DFT results

| compound | case | theory | remark | result |
|---|---|---|---|---|
| (0001) face of beta-Si3N4 bearing 6.0 NH2 and 6.0 NH species per square nanometre | C atom (in C10H24N3W; bonded to 3 H and C; one of 6 alike) of the adsorbed product of the step N-H* + W(NtBu)2(NMe2)2 → N-W(NtBu)2(NMe2)* + HNMe2, adsorption density 0.67 nm⁻² | PBEsol ΔSCF on r²SCAN+rVV10 geometries | not checked against measurements; the product may have lower forms | core-level C 1s binding-energy shift (relative to C bonded to 3 H and C in gaseous W(NtBu)2(NMe2)2) -0.86 eV |
| 4H-SiC | P_Si, 4H polytype, charge +1, on the Si site with 4 C at 1.88 to 1.89 Å, atom: C with 1 P at 1.82 Å and 3 Si at 1.92 to 1.93 Å, 1.8 Å from the defect | PBEsol ΔSCF on r²SCAN geometries | such values missed their lab check | carbon 1s core-electron binding energy minus its value at the same site in the defect-free lattice 1.09 eV; ΔE_B(C 1s) relative to the perfect-crystal C site average 1.06 eV |
| 0.25 ML O(hcp)/Ru(0001)-(2×2) | C atom (in C10H9Ru; bonded to 2 C and Ru, and to 3 Ru of the surface) of the adsorbed product of the step RuCp2 → C10H9Ru* + H* (RuCp2 dissociates at a C-H bond of a ring), adsorption density 0.99 nm⁻² | r²SCAN ΔSCF on r²SCAN+rVV10 geometries | not checked against measurements; the product may have lower forms | E_B(C 1s) + Φ(adsorbate-free surface) − E_B(C 1s, C bonded to H, 2 C and Ru in RuCp2 gas) -0.57 eV; initial-state part of the C 1s shift (relative to C bonded to H, 2 C and Ru in gaseous RuCp2, after adding the adsorbate-free surface's work function) 2.17 eV; final-state (screening) part of the C 1s shift (relative to C bonded to H, 2 C and Ru in gaseous RuCp2, after adding the adsorbate-free surface's work function) -2.74 eV |
| pristine p(2×2)-reconstructed Si(100) with buckled dimers | C atom (in C9H17HfN2; bonded to H, 2 C and Hf; one of 5 alike) of the adsorbed product of the step HfCp(NMe2)3 → Hf(C5H5)(NMe2)2* + NMe2*, adsorption density 0.85 nm⁻² | r²SCAN ΔSCF on r²SCAN+rVV10 geometries | not checked against measurements; the product may have lower forms | carbon 1s core-electron binding energy shift (ΔCEBE) relative to C bonded to H, 2 C and Hf in tris(dimethylamino)cyclopentadienyl hafnium vapor 0.23 eV; initial-state part of the C 1s shift (relative to C bonded to H, 2 C and Hf in gaseous HfCp(NMe2)3) 1.79 eV; final-state (screening) part of the C 1s shift (relative to C bonded to H, 2 C and Hf in gaseous HfCp(NMe2)3) -1.56 eV |